{"formula": "tetragonal TiFe6Al", "sg": "No. 123", "xc": "DFT (r2SCAN)", "shortest Fe–Al distance [Å]": 2.51, "minimum Fe–Fe interatomic distance [Å]": 2.51, "shortest Ti–Fe distance [Å]": 2.51}